| Formula | Space group | Case | Functional | Remark | Result |
|---|---|---|---|---|---|
| H₂O on Ru(0001) in the presence of preadsorbed Cp (1.9 × 10¹⁴ cm⁻²) | - | 1.59 nm² cell | rev-vdW-DF2 | - | net Bader charge on the adsorbate -0.02 e; work function change on adsorption -0.05 eV; highest harmonic wavenumber of the adsorbate 3500 cm-1 |
| N interstitial at the (112)[11̄0] symmetric tilt GB of θ-CuAl₂ | - | 1.21 solute atoms per nm² | r²SCAN | not checked against measurements; may include another fault beside the boundary; a lower structure may exist | segregation energy from the same sort of site in bulk CuAl2 (negative if bound) (most stable site) -0.07 eV |
| amorphous InGaZnO_x (In/Ga/Zn molar ratio 3/2/1) | - | O atom (bonded to 1 In and 2 Ga; 2.89 Å from the defect) at an O vacancy (charge +2; the missing O was bonded to 1 In and 2 Ga; nearest metals Ga at 1.7 Å, In at 2.4 Å, Ga at 2.9 Å, Ga at 3.0 Å and In at 3.4 Å) | r²SCAN | not checked against measurements; a learned potential made the glass; includes a lasting rearrangement of the glass; without the cell's charged background, about 0.2 eV higher per unit of positive charge; with the core hole its sign may differ | initial-state O 1s binding-energy shift (relative to its element's mean in the defect-free film) 0.02 eV; initial-state O 1s binding-energy shift (relative to the same atom without the defect) -0.24 eV |
| amorphous Ga₂O₃ | - | O atom (bonded to 3 Ga; 2.67 Å from the defect) at an O vacancy with one H 2.6 Å away (charge -1; as H on metal; the missing O was bonded to 4 Ga; the metals nearest to the vacant site are Ga at 1.5 Å, Ga at 1.8 Å, Ga at 2.3 Å, Ga at 2.3 Å and Ga at 3.3 Å) | LAK on r²SCAN geometries | such values missed their lab check; a learned potential made the glass; metals trap two of the electrons | quadrupole coupling C_Q of ¹⁷O 5.91 MHz |
| decomposition of adsorbed SiH₂CH₃ to adsorbed CH₃ and adsorbed SiH₂ on Si/Ti-terminated Ti₅Si₃(0001) | - | - | harmonic transition-state theory on RPBE//rev-vdW-DF2 | the program warned about an electronic state | log10 of the forward rate constant in s⁻¹ (200 °C) -1.4; log10 of the forward rate constant in s⁻¹ (300 °C) 1.3; log10 of the forward rate constant in s⁻¹ (400 °C) 3.2; log10 of the backward rate constant in s⁻¹ (300 °C, per site at unit coverages) 2.2 |
| P42/nmc tetragonal HfO₂ containing 3.12% strontium and 6.25% tantalum on the metal sites | - | stress-free, one quasi-random Hf29Ta2SrO64 cell | LDA | the same calculation in r2SCAN+rVV10 missed its lab check; the tetragonal cell is distorted, and is tetragonal only on average | mean static permittivity (at fixed strain) 29.1; lowest principal static permittivity (at fixed strain) 24.0; middle principal static permittivity (at fixed strain) 30.6; highest principal static permittivity (at fixed strain) 32.6 |
| ScAl | Pm3̄m | vacancy-mediated lithium diffusion, on Sc's site, paired with a vacancy of Sc | optB86b-vdW on r²SCAN geometries | not checked against measurements; the whole cell distorts, so it may depend on the cell's size; an upper bound; activation energies built on it missed their lab check | migration barrier (in all three dimensions) 1.67 eV; top of the highest hop in which the guest moves (above the lowest guest-vacancy pair) 1.14 eV |
| product complex of the gas-phase ligand exchange Ta((CH3)3CN)(N(CH3)2)3 + SiH2I2 → Ta((CH3)3CN)(N(CH3)2)2I + SiH2IN(CH3)2 | - | singlet | PBE0-D3(BJ)//ωB97X-D3(BJ) | not checked against measurements | enthalpy at 298 K relative to the separated reactants -149.5 kJ/mol |
| diamond cubic Si | Fd3̄m | (Se_Si–Te_Si) defect complex, charge +1, spin 1/2, about C3v symmetry, nucleus: Se with 3 Si at 2.41 to 2.42 Å, part of the defect, 2.41 Å from the atom with the most spin | DD-PBE0 on HSE06 geometries | probably depends on the cell's size; sensitive to the k-mesh | net spin on the atom (in its Voronoi cell) 0.030 electrons |
| aqueous cleavage of the Si-O bond of Si(CH3)2-O in the ring Si(CH3)2O(SiH2O)3 (a cluster model of a low-k organosilicate) by acid hydrolysis with H3O⁺ | - | 3 further explicit waters, etchant at 1 mol/L, associative path | LC-ωPBE-D3(BJ)/SMD//B3LYP-D4 | this method missed its lab check; in ωB97M-V/SMD it lies below a neighboring minimum, so is no barrier from that side; probably too high, as the hydronium must stay beside the bond | Gibbs energy of the second transition state relative to the separated reactants (Si-O breaks and H transfer, 25 °C) 100.6 kJ/mol |
| amorphous ternary oxide containing indium and gallium in a mole ratio of 1 to 2 | - | O atom (bonded to 1 In and 2 Ga; 2.32 Å from the defect) at interstitial H (charge -1; as H on metal; nearest metals Ga at 1.6 Å, In at 2.1 Å, Ga at 2.8 Å, Ga at 2.8 Å and Ga at 2.8 Å) | LAK on r²SCAN geometries | such values missed their lab check; a learned potential made the glass; usually not the lowest form at this charge | quadrupole coupling C_Q of ¹⁷O 4.56 MHz |
| 4H-SiC | P63mc | Re on Si's site, 4H polytype, charge +2, spin 1/2, on the quasi-cubic site of Si, about C1 symmetry, nucleus: Si with 4 C at 1.87 to 1.92 Å, 3.17 Å from the atom with the most spin | PBEsol on HSE06 geometries | the isotropic part lacks core polarization | isotropic ²⁹Si hyperfine coupling a -47.7 MHz; axial ²⁹Si hyperfine coupling b (A∥ = a + 2b) -5.32 MHz |
| O vacancy with added H near the amorphous ZrO₂/amorphous SiO₂ interface | - | 0.3 Å into the amorphous ZrO2 from interface 1 | TASK | one site in one model; includes a wider rearrangement of the stack; its depth differs with its charge; the same calculation in HSE06 missed its lab check | transition level above valence band of amorphous ZrO2 (+1/-1) 3.58 eV |
| zinc-blende GaAs | - | (Ga_As–Vac_As) defect complex, charge -1, atom: As with 4 Ga at 2.43 to 2.47 Å, 4.0 Å from the defect | PBEsol ΔSCF on r²SCAN geometries | such values missed their lab check; one k-point can split like atoms by about 0.3 eV | core-level As 3d binding-energy shift (relative to the perfect crystal) -0.34 eV |
| transition state of the gas-phase reaction HfCpCl3 + Si(OH)(OSiH3)3 → Hf(OH)Cl3 + Si(OSiH3)3(cyclo[CHCHCHCHCH]) | - | singlet path; second reactant: a molecular model of a lone silanol; surface modeled: silica | ωB97X-D3(BJ) | another of the model's groups binds in the highest saddle, which may lie too low | Hf-C distance (breaking bond) 2.53 Å; Hf-C Mayer bond order (breaking bond) 0.66; Si-O distance (breaking bond) 1.74 Å; Si-O Mayer bond order (breaking bond) 0.95; Hf-O distance (forming bond) 2.18 Å; Hf-O Mayer bond order (forming bond) 0.52 |
| PdSi | Pnma | free-standing 0.87 nm diameter [010] nanowire, 14 atoms per repeat, as Pd7Si7 | r²SCAN | - | density of states at the Fermi level 0.483 states/(eV atom) |
| layered hexagonal (held flat) AlN with Zn on 8.33% of the cation sites and Ge on 8.33% of the cation sites | - | stress-free, one quasi-random Al40Zn4Ge4N48 cell | r²SCAN+rVV10 | the same calculation in HSE06 missed its lab check | calculated band gap (counting any defect levels) 2.9 eV |
| vacancy-compensated Ga-doped Pca2₁ ZrO₂, Ga on 6.25% of cation sites and vacancies on 1.56% of O sites | - | (111) film at 0% biaxial strain, one quasi-random Zr30Ga2O63 cell, lowest unconstrained path found for polarization reversal in 32 formula units | r²SCAN+rVV10 | - | volume per cation site (at the transition state) 33.94 Å³; calculated band gap (at the transition state) 4.0 eV |
| Al-terminated NiAl(100) with one Ni atom 1.4 Å below the surface replaced by Cu | - | - | BEEF-vdW on rescaled rev-vdW-DF2 geometries | the same calculation in rev-vdW-DF2 missed its lab check on pure metals; the clean slab may be magnetic | substitution energy (Cu taken from solid Cu, Ni returned to ferromagnetic solid Ni) 0.90 eV |
| dissociation step Rh(CH₂CHCH₂)(CO)₂(ad) → Rh(CO)₂(ad) + CH₂CHCH₂(ad) on Al/Rh-terminated RhAl(110) precovered with 15.8 × 10¹⁴ Rh atoms/cm² | - | 1.01 nm² cell | harmonic transition-state theory on rev-vdW-DF2 | this method missed its lab check on clean surfaces' barriers; the saddle is mainly another motion than the bond's breaking; may be too fast, as any rise to the separated fragments isn't counted | log10 of the reaction probability per collision from the gas (300 °C) 0.0 |
| Ir(cyclo[CCHCHCHCH])(CH₂CHCHCH₂)/Ir(100) | - | - | rev-vdW-DF2 | this method missed its lab check; an adsorbate's ring lies on the surface, and has nearly left its metal | formation energy (against Ir(s), CH4(g) and H2(g)) 6.30 eV |
| Si replacing Al at the θ-CuAl₂(001)/WC-type TaN(0001) coincidence interface (Al-terminated CuAl₂, Ta-terminated TaN) | - | one solute atom per 1.08 nm², matched at 3:15 surface cells, rotated by 15°, TaN strained by 0.1% and -3.7% | r²SCAN | this method missed its lab check; an idealized interface, with no sites tried inside the TaN; may depend strongly on the coverage; the host has moments that may be an artifact; the conductor would break within itself first; the fracture surfaces are metastable | Rice-Wang change in the work of separation per solute atom (negative if embrittling) (solute on the TaN fracture surface) -0.61 eV; change in the work of separation per area (solute on the TaN fracture surface) -0.09 J/m² |
| WSi₂ | I4/mmm | Nbᵢ | RPBE on r²SCAN geometries | not checked against measurements; may not be converged with the cell's size; it pushes an atom of W off its site | solution energy (against bulk Nb) 7.24 eV |
| amorphous In-Ga-Zn oxide (In:Ga:Zn = 1:1:2) | - | O atom (bonded to 2 Ga and 1 Zn; to 2 Ga without the defect; 3.07 Å from the defect) at an O vacancy (charge +2; the missing O was bonded to 1 In and 2 Zn; nearest metals Zn at 2.0 Å, Zn at 2.4 Å, In at 2.7 Å, Ga at 3.1 Å and Ga at 3.5 Å) | HSE06 on r²SCAN geometries | such values missed their lab check; a learned potential made the glass | quadrupole coupling C_Q of ¹⁷O 6.08 MHz |
| single interstitial W atom in a-Ni₅₀Zr₅₀ | - | relaxed from the largest voids, mean over sites | RPBE on r²SCAN geometries | not checked against measurements; a learned potential made the glass | solution energy (against bulk W) 1.16 eV; solution energy at the easiest hop's saddle (against bulk W) 2.29 eV |
| zircon-type HfSiO₄ | - | La_Hf, charge 0, spin 1/2, about C1 symmetry, nucleus: La with 8 O at 2.30 to 2.48 Å, part of the defect, 4.85 Å from the atom with the most spin | HSE06 | the defect's images may have set the spin's place | net spin on the atom (in its Voronoi cell) 0.004 electrons; net p spin on the atom (in its PAW sphere) 0.003 electrons |
| isolated Pt atom on a graphene sheet under 3% in-plane biaxial tensile strain | - | - | transition-state theory on PBEsol with r²SCAN+rVV10's prefactor | the same calculation in r2SCAN+rVV10 missed its lab check on barriers; only a scale, as the barrier is under 3 kT | rate per path of hopping in the easiest direction (400 °C) 1.3e+11 s⁻¹ |
| alpha-Al₂O₃ | - | Pb_Al, net spin 1 μB at charge 0 and 0 μB at charge -1 | HISS | this method missed its lab check | transition level above valence band (0/-1) 4.93 eV; transition level below conduction band (0/-1) 4.52 eV |
| NiCl₂(101̄4) with a single extra NiCl₂ formula unit | - | reaction Ni* + TMEDA(g) → Ni(TMEDA)* (TMEDA = tetramethylethylenediamine) at the added Ni atom (originally bonded to 4 Cl), 1.44 nm² cell | RPBE//r²SCAN+rVV10 | not checked against measurements; its electronic state is in doubt | reaction energy of the ligand's uptake -1.24 eV |
| aqueous-phase Si–O bond breaking in the Si(OH)₃-OB(OH)₂ borosilicate-glass cluster model by HF and H₃PO₄ | - | 3 further explicit waters, etchant at 1 mol/L, its parts already together, associative path | PBE0-D3(BJ)/SMD//B3LYP-D4 | this method missed its lab check; in ωB97M-V/SMD it lies below a neighboring minimum, so is no barrier from that side | Gibbs energy of the third transition state relative to the separated reactants (H transfer, 25 °C) 11.4 kJ/mol; Gibbs energy of the fourth transition state relative to the separated reactants (Si-O breaks, 25 °C) 18.9 kJ/mol |
| zinc-blende GaP | F-43m | N on P's site next to Si on Ga's site, charge -1, Cs symmetry, local vibrational mode: the 3rd highest of 8, in a phonon gap | PBEsol at r²SCAN's lattice | its lab check passed, but had no case like this | harmonic wavenumber (64-site cell, one k-point) 306 cm-1 |
| rock-salt MgO | - | (Li_Mg–Na_Mg) defect complex, in its lowest form at each charge | HSE06 | the supercell may bias an open shell's anisotropy; not checked against measurements | slope of the formation energy with tensile biaxial strain in the (001) plane (charge 0, minimum over orientations) -100 meV/%; slope of the formation energy with tensile biaxial strain in the (001) plane (charge 0, maximum over orientations) -86 meV/%; slope of the formation energy with tensile strain under uniaxial stress along [110] (charge 0, minimum over orientations) -90 meV/%; slope of the formation energy with tensile strain under uniaxial stress along [110] (charge 0, maximum over orientations) -5 meV/% |